Calculated properties

compound	case	theory	remark	result
interfacial Si dangling bond (O₂Si back-bonds) at the Si(001)/SiO2 interface, structural model 2	0.9 Å into the amorphous SiO2 from interface 1, total charge 0, reaction: Si• + HCl → Si-Cl + H	HISS + transition-state theory with a kT/h prefactor	one path at one site in one model; a route with other bond changes is lower; not checked against measurements	log10 of the zero-point-corrected forward rate per second (at 125 °C) 5.0; log10 of the zero-point-corrected forward rate per second (at 400 °C) 8.5; log10 of the zero-point-corrected reverse rate per second (at 125 °C) 4.6; log10 of the zero-point-corrected reverse rate per second (at 400 °C) 8.3
trivalent carbon defect bonded to three silicon atoms near the interface of SiO2 on the polar faces of 4H-SiC	0.8 Å into the 4H-SiC from interface 2, the C face, (000-1), of 4H-SiC against SiO2, total charge -1, reaction: C-H + H in a bond of the channel → bare C + H2	HISS + transition-state theory with a kT/h prefactor	one path at one site in one model; the bonds that change differ from those named; an end point may not be fully relaxed; more than one step, with one saddle converged; the reactants have a lower arrangement; the same calculation in HSE06 missed its lab check	log10 of the zero-point-corrected forward rate per second (at 125 °C) 3.8; log10 of the zero-point-corrected forward rate per second (at 400 °C) 7.8